## Ga4TiO8 in C2/m, titanium interstitial, at the defect's most favorable μ limit
r²SCAN with HSE06 band edges results
remark: further charges may be stable
formation energy E_f of the defect with charge +4 for a Fermi level at the top of the valence band: -10.17 eV
formation energy E_f of the defect with charge +2 for a Fermi level at the top of the valence band: -4.54 eV

## Bi6HfO8(PO4)2 in C2, interstitial O, in the growth that favours it most
r²SCAN with HSE06 band edges results
formation energy E_f of the defect with charge +2 for a Fermi level at the top of the valence band: 0.74 eV

## Ba3As2P4O16 in C2/c, germanium atom occupying an arsenic lattice site, at the defect's most favorable μ limit
r²SCAN with HSE06 band edges results
formation energy E_f of the defect with charge +1 for a Fermi level at the top of the valence band: -0.57 eV

## NaCuTiS3 in Pnma, fluorine atom occupying a sulfur lattice site, 4c site (0.09, 0.25, 0.57), most favorable growth conditions for this defect
r²SCAN with HSE06 band edges results
remark: further charges may be stable
formation energy E_f of the defect with charge 0 for a Fermi level at the top of the valence band: 0.84 eV

## BaTi2F10 in C2/c, La on Ba's site, in the growth that favours it most
r²SCAN with HSE06 band edges results
remark: further charges may be stable; Its formation energy is below zero at every Fermi level, so either the crystal takes up this defect in bulk, or a competing phase that would limit it isn't listed
formation energy E_f of the defect with charge +1 for a Fermi level at the top of the valence band: -4.70 eV
formation energy E_f of the defect with charge 0 for a Fermi level at the top of the valence band: -0.16 eV

## hexagonal antiperovskite Ba3SbN in P63/mmc, N vacancy, in the growth that favours it most
r²SCAN+rVV10 with HSE06 band edges results
remark: further charges may be stable
formation energy E_f of the defect with charge +3 for a Fermi level at the top of the valence band: -2.34 eV
formation energy E_f of the defect with charge +2 for a Fermi level at the top of the valence band: -2.04 eV
formation energy E_f of the defect with charge +1 for a Fermi level at the top of the valence band: -0.82 eV
formation energy E_f of the defect with charge 0 for a Fermi level at the top of the valence band: 0.61 eV

## Ca3BN3 in P4/mmm, S on N's site, site 1c at 0.5 0.5 0, in the growth that favours it most
r²SCAN with HSE06 band edges results
formation energy E_f of the defect with charge +1 for a Fermi level at the top of the valence band: -0.11 eV

## yavapaiite-type BaSn(PO4)2, aluminum atom occupying a tin lattice site, at the defect's most favorable μ limit
r²SCAN with HSE06 band edges results
remark: further charges may be stable
formation energy E_f of the defect with charge 0 for a Fermi level at the top of the valence band: 1.09 eV

## Hf2ON2 in P1, missing nitrogen atom, Wyck. 1a, frac. coords. 0.98 0.2 0.92, most defect-favoring growth limit
r²SCAN with HSE06 band edges results
remark: further charges may be stable
formation energy E_f of the defect with charge +1 for a Fermi level at the top of the valence band: 0.03 eV

## ZnInGaO4 in R3m, interstitial B, in the growth that favours it most
r²SCAN with HSE06 band edges results
remark: further charges may be stable
formation energy E_f of the defect with charge +3 for a Fermi level at the top of the valence band: -5.28 eV

## LiTaO3 in Pnma, Li vacancy, in the growth that favours it most
r²SCAN with HSE06 band edges results
remark: further charges may be stable
formation energy E_f of the defect with charge +1 for a Fermi level at the top of the valence band: 2.04 eV
formation energy E_f of the defect with charge -1 for a Fermi level at the top of the valence band: 3.03 eV

## YAP (YAlO3), nitrogen atom occupying an oxygen lattice site, 8d site (0.21, 0.54, 0.71), growth conditions most favorable to the defect
r²SCAN with HSE06 band edges results
remark: further charges may be stable
formation energy E_f of the defect with charge +2 for a Fermi level at the top of the valence band: -0.33 eV
formation energy E_f of the defect with charge +1 for a Fermi level at the top of the valence band: 1.04 eV

## K4B10O15(OH)4 in C2/c, interstitial K, in the growth that favours it most
r²SCAN with HSE06 band edges results
formation energy E_f of the defect with charge +1 for a Fermi level at the top of the valence band: -1.68 eV

## cubic Sc2O3 in Ia-3, interstitial W, in the growth that favours it most
r²SCAN with HSE06 band edges results
remark: further charges may be stable
formation energy E_f of the defect with charge 0 for a Fermi level at the top of the valence band: 6.50 eV

## Hf3O3N2 in Cm, O vacancy, site 2a at 0.81 0 0.32, in the growth that favours it most
r²SCAN with HSE06 band edges results
remark: further charges may be stable
formation energy E_f of the defect with charge +2 for a Fermi level at the top of the valence band: -2.80 eV
formation energy E_f of the defect with charge +1 for a Fermi level at the top of the valence band: -0.72 eV
formation energy E_f of the defect with charge 0 for a Fermi level at the top of the valence band: 2.09 eV

## Al5C3N in P63mc, C on N's site, in the growth that favours it most
r²SCAN with HSE06 band edges results
formation energy E_f of the defect with charge 0 for a Fermi level at the top of the valence band: 0.66 eV
formation energy E_f of the defect with charge -1 for a Fermi level at the top of the valence band: 0.81 eV

## ZnTa2O6 in P42/mnm, Al on Zn's site, in the growth that favours it most
r²SCAN with HSE06 band edges results
formation energy E_f of the defect with charge 0 for a Fermi level at the top of the valence band: 0.87 eV

## Mg5CdO6 in C2/m, lithium atom occupying a cadmium lattice site, at the defect's most favorable μ limit
r²SCAN with HSE06 band edges results
formation energy E_f of the defect with charge 0 for a Fermi level at the top of the valence band: 0.79 eV

## β-Al2TiO5 in Cmcm, niobium atom occupying a titanium lattice site, at the defect's most favorable μ limit
r²SCAN with HSE06 band edges results
remark: further charges may be stable
formation energy E_f of the defect with charge +1 for a Fermi level at the top of the valence band: -3.02 eV

## CaGeO3 in I4_1/a, chlorine atom occupying an oxygen lattice site, 16f position, fractional coordinates 0.07, 0.33, 0.03, synthesis conditions most favouring the defect
r²SCAN with HSE06 band edges results
formation energy E_f of the defect with charge +1 for a Fermi level at the top of the valence band: -1.14 eV

## K2NiF4-type Ca2SiO4 in I4/mmm, Al on Si's site, in the growth that favours it most
r²SCAN with HSE06 band edges results
remark: further charges may be stable
formation energy E_f of the defect with charge 0 for a Fermi level at the top of the valence band: -0.01 eV
formation energy E_f of the defect with charge -1 for a Fermi level at the top of the valence band: 0.79 eV

## Na2LuMoO4(PO4) in Ibca, niobium atom occupying a molybdenum lattice site, at the defect's most favorable μ limit
r²SCAN with HSE06 band edges results
formation energy E_f of the defect with charge +2 for a Fermi level at the top of the valence band: -0.76 eV
formation energy E_f of the defect with charge 0 for a Fermi level at the top of the valence band: 2.00 eV
formation energy E_f of the defect with charge -1 for a Fermi level at the top of the valence band: 4.10 eV

## CeHf3O8 in P-1, Ce vacancy, in the growth that favours it most
r²SCAN with HSE06 band edges results
formation energy E_f of the defect with charge +4 for a Fermi level at the top of the valence band: 1.80 eV

## Ba3Ca2Si2N6 in C2/c, Ba on Ca's site, in the growth that favours it most
r²SCAN with HSE06 band edges results
formation energy E_f of the defect with charge +1 for a Fermi level at the top of the valence band: 0.22 eV
formation energy E_f of the defect with charge 0 for a Fermi level at the top of the valence band: 0.33 eV
formation energy E_f of the defect with charge -2 for a Fermi level at the top of the valence band: 5.75 eV